First-principles data

[GGA-PBEsol] InAlO3 (space group P63/mmc), at 3 GPa: change in volume = -1.463 %
[GGA-PBE] In2GaNAs2 (space group #156), at 4.5 gigapascals: change in volume = -6.798 %
[GGA-PBEsol] ordered Hf0.75Ti0.25O2 (space group #121), at 8 gigapascals: change in volume = -3.541 %
[GGA-PBEsol] RuCoNiSi6 (space group I4mm), at 3 GPa: change in volume = -1.606 %
[GGA-PBE] R8 Si, at 7.5 gigapascals: change in volume = -7.672 %
[GGA-PBEsol] SrSc2NbO6 (space group R32), at 1.5 GPa: change in volume = -1.231 %
[GGA-PBEsol] GeSi3 (space group P3m1), at 4 GPa: change in volume = -4.065 %
[GGA-PBE] YbZnS2 (space group #166), at 8 gigapascals: change in volume = -8.592 %
[GGA-PBE] Li2TaNbO6 (space group #83), at 3 gigapascals: change in volume = -1.962 %
[GGA-PBEsol] Au6CSi2 (space group P-62m), at 4 GPa: change in volume = -4.216 %
[GGA-PBE] Ni3Cu3Sn2 (space group R-3m), at 2.5 GPa: change in volume = -1.738 %
[GGA-PBEsol] CaAl2ZrO6 (space group #155), at 4.5 gigapascals: change in volume = -2.192 %
[GGA-PBE] alpha-Ta2C (space group #164), at 15 gigapascals: change in volume = -5.055 %
[GGA-PBE] MgSnZn2O4 (space group #111), at 4 gigapascals: change in volume = -3.472 %
[GGA-PBE] ordered Cd0.6Hg0.4Te (space group #160), at 0.5 gigapascals: change in volume = -1.382 %
[rev-vdW-DF2] B6N5P (space group #155), at 1 gigapascals: change in volume = -2.982 %
[r²SCAN+rVV10] Ca2SnGeF8 (space group #99), at 4 gigapascals: change in volume = -7.450 %
[GGA-PBE] chalcopyrite ZnSnAs2, at 6 gigapascals: change in volume = -8.734 %
[rev-vdW-DF2] PbSi3C2Ge2 (space group #156), at 2 gigapascals: change in volume = -2.506 %
[GGA-PBEsol] ordered Ga0.25Al0.75S (space group #121), at 7.5 gigapascals: change in volume = -14.73 %
[GGA-PBE] RuAl2 (space group #139), at 12 gigapascals: change in volume = -6.033 %
[GGA-PBEsol] lonsdaleite (C) (space group P63/mmc), at 8 GPa: change in volume = -1.704 %
[GGA-PBEsol] LaLuO3 (space group #167), at 16 gigapascals: change in volume = -8.994 %
[GGA-PBEsol] ordered Sn3P0.5As1.5 (space group #166), at 1 gigapascals: change in volume = -1.973 %
[rev-vdW-DF2] ordered Si1.5Sn0.5C (space group #156), at 2 gigapascals: change in volume = -3.347 %
[r²SCAN] BVO4 (space group #82), at 6 gigapascals: change in volume = -21.09 %
[GGA-PBE] Cs2NaAuCl6 (space group #139), at 1.5 gigapascals: change in volume = -9.565 %
[GGA-PBE] RuCoSi4 (space group P4/mmm), at 12 GPa: change in volume = -5.815 %
[GGA-PBEsol] hexagonal Li3Sb (space group #194), at 3 gigapascals: change in volume = -8.216 %
[GGA-PBEsol] ScNbAs2 (space group P-6m2), at 5 GPa: change in volume = -3.666 %
[GGA-PBEsol] In4P2AsSb (space group #115), at 2 gigapascals: change in volume = -3.227 %
[r²SCAN] GeBi2S2Te2 (space group #119), at 8 gigapascals: change in volume = -11.55 %